1. PtNi5Sn2 (I4/mmm), In substituting for Sn, 1 in 8: PET-OMAD-S (machine-learned potential) substitution energy 0.40 eV
2. ordered WSe$_{0.5}$Te$_{1.5}$ (No. 164), P replacing Se, 1 in 8: SOGGA (remark: doubtful: it includes the strain energy of another functional's geometry) substitution energy 1.14 eV
3. Na2AgP (Cmcm), Ca substituting for Na, 1 in 16: DFT (LDA) (remark: doubtful: it includes the strain energy of another functional's geometry) substitution energy -0.75 eV
4. CdO (P3m1), In substituting for Cd (site 2 of 6), 1 in 24: r2SCAN+D3(BJ) (remark: doubtful) substitution energy -1.36 eV
5. Ga$_{2}$Te$_{5}$ (No. 87), Ru replacing Ga, 1 in 8: DFT (LDA) (remark: doubtful: it includes the strain energy of another functional's geometry) substitution energy 2.38 eV
6. Sc$_{2}$RuAgC (No. 123), B replacing C, 1 in 6: DFT (r2SCAN) substitution energy 1.05 eV
7. D022 TaPd$_{3}$, Cd replacing Ta, 1 in 9: SOGGA11 (remark: doubtful: it includes the strain energy of another functional's geometry) substitution energy 1.00 eV
8. cubic ZnSe, Ir replacing Zn, 1 in 16: hybrid DFT (HSE06) (remark: doubtful: it includes the strain energy of another functional's geometry) substitution energy 3.25 eV
9. Fe3Co4Al (P4/mmm), Zn substituting for Co, 1 in 16: PET-OMat-S (machine-learned potential) substitution energy 0.70 eV
10. La$_{3}$Al$_{2}$ (No. 127), Zr replacing La (6-fold site), 1 in 18: DFT-PBEsol substitution energy 0.32 eV
11. In2Al3P2As3 (Cm), Si substituting for P (next to 4 Al), 1 in 6: DFT-PBEsol (remark: doubtful) substitution energy 1.95 eV
12. purple plague (AuAl$_{2}$) (No. 225), Pb replacing Al, 1 in 16: DFT (r2SCAN) substitution energy 1.64 eV